## amorphous InGaO_x (In/Ga = 2/1), O atom (bonded to 3 In at 2.05 to 2.15 Å), quenched, defect-free, sample ID 6
r2SCAN results
remark: such values missed their lab check; a learned potential made the glass
¹⁷O C_Q: 4.71 MHz
electric-field-gradient (EFG) asymmetry η: 0.78

## AlH2(dmap) adsorbed on Ni(111), dmap: 1-dimethylamino-2-propoxide
detailed balance with unit sticking on rev-vdW-DF2 results
remark: this method missed its lab check on binding energies; some starts fell apart, so it may be short-lived
lg(k_des/s⁻¹) at T = 200 °C: -7.2
lg(k_des/s⁻¹) at T = 300 °C: -2.8
lg(k_des/s⁻¹) at T = 400 °C: 0.2

## α-cristobalite SiO2(101) slab with 4.9 single Si–OH groups per square nanometer of surface, reaction Si-O-H* + ZrCl4 → Si-O-ZrCl3* + HCl (next cycle's ligand exchange; following O-H* + SiCl4 → O-SiCl3* + HCl and then O-SiCl3* + H2O → O-SiCl2(OH)* + HCl and then O-SiCl2(OH)* + H2O → O-SiCl(OH)2* + HCl and then O-SiCl(OH)2* + H2O → O-Si(OH)3* + HCl; the grafted Si is bonded to one O of the surface), 1.63 nm² supercell
transition-state theory on rev-vdW-DF2//r2SCAN+rVV10 results
remark: r2SCAN+rVV10 missed its lab check on barriers
log10(k/s⁻¹) from the adsorbed state at 100 °C: 4.8
log10(k/s⁻¹) from the adsorbed state at 200 °C: 6.5
log10(k/s⁻¹) from the adsorbed state at 300 °C: 7.7
log10(k/s⁻¹) from the adsorbed state at 400 °C: 8.5

## the gas-phase abstraction Ni(EtCp)2 + F → Ni(cyclo[C(CHCH3)CHCHCHCH])(EtCp) + HF
ωB97X-D3(BJ) results
entropy change from separated reactants to the transition state on the doublet potential energy surface at 298 K and 1 bar: -155.1 J/(mol K)
ZPVE term in the enthalpy barrier for the doublet channel with respect to infinitely separated reactants: -4.6 kJ mol⁻¹

## pristine GaAs(110), etch step *GaBr + Br2(g) → *GaBr-Br + Br (on 1 As), where Br is shared with Ga (Br2 splitting its Br-Br bond; once the site has reacted with 1 Br2), 1.35 nm² surface cell
r2SCAN+rVV10 results
remark: the molecule first splits at other atoms; the saddle covers only a later part of the step
out-of-plane dipole change per cell at the transition state (relative to the surface before reaction, positive outwards): -0.02 e Å

## a-InGaZnO (In:Ga:Zn = 1:4:1), In atom (bonded to 6 O at 2.11 to 2.55 Å), quenched, defect-free, sample ID 5
r2SCAN results
remark: such values missed their lab check, which had only other elements; a learned potential made the glass
¹¹⁵In quadrupolar coupling constant C_Q: 162 MHz
electric-field-gradient (EFG) asymmetry η: 0.47

## rearranged form of bare β-Si3N4(0001), one impact of a neutral 35 eV Ar atom, incident along the normal, aimed at a point 0.1 Å from the middle of the widest gap between the top atoms, on a line that passes 0.24 Å from N 1.7 Å below the top and 1.54 Å from Si 1.9 Å below the top, slab at 0 K, depths below the host's highest atom, negative above it
r2SCAN molecular dynamics results
remark: one trajectory, not a mean
instantaneous penetration depth of the projectile at 48.2 fs: 1.45 Å
instantaneous penetration depth of the projectile at 90 fs: 1.43 Å
instantaneous penetration depth of the projectile at 162.4 fs: 0.32 Å
instantaneous penetration depth of the projectile at 184.4 fs: -0.33 Å
instantaneous penetration depth of the projectile at 200.2 fs: -0.96 Å
instantaneous penetration depth of the projectile at 229.6 fs: -2.24 Å

## wurtzite GaN with 12.5% Zn and 12.5% Ge on the cation sublattice, zero stress, one Ga36Zn6Ge6N48 special quasirandom structure (SQS), single-domain
r2SCAN+rVV10 results
remark: not checked against measurements
piezoelectric stress constant e33: 0.73 C m⁻²
piezoelectric stress constant e31: -0.43 C m⁻²
piezoelectric stress constant e15: -0.30 C m⁻²
effective thin-film piezoelectric coefficient e31,f: -0.61 C m⁻²

## the gas-phase abstraction Hf(CH3O)4 + CH3 → Hf(CH3O)3(HCHO) + CH4
PW6B95-D3(BJ)//ωB97X-D3(BJ) results
remark: the same calculation in ωB97M-V missed its lab check on transition metals' reaction enthalpies
ΔH of reaction at 298 K: -51.7 kJ mol⁻¹

## wurtzite Al0.67Sc0.33N(0001) capacitor with short-circuited Mo(110) electrodes, 8 cation planes thick, ordered alloy with zigzag chains of the rarer cation, bcc Mo strained to fit the film, abrupt single-domain model, with W in place of the metal of the electrode's first plane at its top interface, polarized toward the top interface, planes counted from the interface that the polarization points away from
r2SCAN+rVV10 results
remark: not checked against measurements
layer-averaged cation Bader charge (cation layer 7): 2.22 e
layer-averaged cation Bader charge (cation layer 8): 2.09 e

## free-standing rs-ZnO(100) (bulk space group Fm-3m, thickness of 8 cation layers), 2×2 in-plane cell, uptake of 4 H2O per face per 36 Å²
r2SCAN+rVV10 results
remark: not checked against measurements
⟨d_M–O⟩ for surface μ_5-O: 2.04 Å
⟨q_Bader⟩ of surface O_5c: -1.29 e
mean cation–OH bond distance for 1-fold coordinated OH at the surface: 1.99 Å
mean Bader charge of surface μ_1-OH: -0.69 e
average bond length d_avg between surface OH and its 5 coordinating cations: 2.26 Å
average Bader charge per surface OH group with 5 cation neighbors: -0.69 e

## F adsorbed on clean Ir(100), coverage 13.6 nm⁻², 1.18 nm² surface cell
r2SCAN+rVV10 results
mean Bader charge of added F bonded to 1 Ir: -0.47 e
average F–Ir distance for added F with 1 bonded Ir neighbours: 1.872 Å

## indium interstitial in amorphous Y2O3, Fermi level in the centre of the gap
r2SCAN+rVV10 on r2SCAN geometries results
remark: not checked against measurements; a learned potential made the glass
most stable charge state: 3 e

## second reaction intermediate for cleaving the Si–N bond of Si(NHSiH3)F2–NHSiH3 (a cluster representing silicon nitride) with H3PO4 and H3O⁺ in water, 3 further explicit waters, etchant at 1 mol/L, its parts already together, associative path; at this point: adduct
ωB97M-V/SMD//B3LYP-D4 results
Wiberg bond index of the Si–N bond to the leaving group: 0.44
IAO atomic charge at the Si centre: 1.90 e
IAO charge on the leaving N: -0.94 e
Wiberg bond order of the new Si–O bond: 0.59

## amorphous GaZnO_x (Ga/Zn = 5/1), Ga atom (with a share of the trapped electrons; neighbours O at 1.84, 1.89 and 1.92 Å; nearest metal Ga at 2.45 Å; 1.56 Å from the defect) at an O vacancy (charge 0; the missing O was bonded to 2 Ga and 1 Zn; nearest metals Ga at 1.6 Å, Ga at 1.6 Å, Zn at 2.3 Å, Ga at 2.9 Å and Ga at 3.2 Å)
r2SCAN results
remark: not checked against measurements; a learned potential made the glass; with the core hole its sign may differ
initial-state gallium 1s core-electron binding energy minus its mean value in the film without defects: 0.14 eV
initial-state ΔBE(Ga 1s) vs. the same atom without the defect: 0.09 eV

## the gas-phase ligand exchange WBr5 + SiH2Cl2 → WHBr4 + SiHBrCl2
ωB97M-V//ωB97X-D3(BJ) results
remark: not checked against measurements; strong spin-orbit coupling is left out
ΔH of reaction at 298 K: -18.1 kJ mol⁻¹
reaction free energy ΔG at 100 °C and 1 bar: -23.6 kJ mol⁻¹
reaction free energy ΔG at 200 °C and 1 bar: -25.0 kJ mol⁻¹
reaction free energy ΔG at 300 °C and 1 bar: -26.2 kJ mol⁻¹
reaction free energy ΔG at 400 °C and 1 bar: -27.5 kJ mol⁻¹